First-principles data

GaAs/Zn0.8125Cd0.1875Se on Ge(110) by HSE06 + SOC -> VBM of GaAs relative to Zn₀.₈₁₂₅Cd₀.₁₈₇₅Se 0.845 eV, theoretical bandgap of GaAs 1.31 eV, theoretical bandgap of Zn₀.₈₁₂₅Cd₀.₁₈₇₅Se 2.07 eV
SrSiO₃ (101̄) [C2/c]/Zr₂N₂S (0001) [P6₃/mmc] heterojunction, fit 2 by r2SCAN+rVV10 with HSE06 band edges -> VBM of SrSiO₃ relative to Zr₂N₂S -3.10 eV, CBM of SrSiO₃ relative to Zr₂N₂S 1.92 eV
double perovskite Ba₂InNbO₆ by r2SCAN -> shear modulus G 87 GPa, E-modulus 221 GPa
ZnS (110) [F4̄3m]/Cs₂TeCl₆ (110) [Fm3̄m] heterojunction by r2SCAN+rVV10 with HSE06 band edges -> VBM of ZnS relative to Cs₂TeCl₆ 1.27 eV, CBM of ZnS relative to Cs₂TeCl₆ 1.49 eV
ZrO₂ (100) [P4₂/nmc]/ScAuSn (110) [F4̄3m] junction by r2SCAN+rVV10 -> W_sep 1.87 J m⁻², shortest interfacial contact distance 2.09 Å, dipole-induced potential shift at the interface -2.11 eV
CuGaS₂ (110) [I4̄2d]/La₂Hf₂O₇ (110) [Fd3̄m] junction by r2SCAN+rVV10 -> W_sep 0.784 J m⁻², shortest interfacial contact distance 1.86 Å, dipole-induced potential shift at the interface 1.55 eV
P63/mmc Zn(0001) on I41/amd ThSiO4(100) by r2SCAN+rVV10 (remark: this method failed a lab check: work of separation) -> W_sep 0.645 J m⁻²
CaIn₂P₂ (0001) [P6₃/mmc]/Li₂CN₂ (101) [I4/mmm] heterojunction by r2SCAN+rVV10 with HSE06 band edges -> VBM of CaIn₂P₂ relative to Li₂CN₂ 2.78 eV, CBM of CaIn₂P₂ relative to Li₂CN₂ -1.00 eV
TaO₂ (110) [P4₂/mnm]/Y₂BiO₂ (101) [I4/mmm] junction by r2SCAN+rVV10 -> W_sep 2.14 J m⁻², shortest interfacial contact distance 1.93 Å, contact potential difference (CPD) 1.92 eV
bilayer with WSSe on top of BiOBr by r2SCAN+rVV10 -> binding energy per unit area 14.0 meV/Å^2, vertical distance between the layers 3.53 Å, interface dipole (ID) 0.0285 eV
Al (100) [Fm3̄m]/NbIr (110) [P4/mmm] junction, fit 2 by r2SCAN+rVV10 -> W_sep 4.95 J m⁻², shortest interfacial contact distance 2.61 Å, contact potential difference (CPD) -0.426 eV
Li₂S (111) [Fm3̄m]/RbHoS₂ (0001) [R3̄m] heterojunction by r2SCAN+rVV10 with HSE06 band edges (remark: 4f levels left out) -> VBM of Li₂S relative to RbHoS₂ -2.13 eV, CBM of Li₂S relative to RbHoS₂ -0.961 eV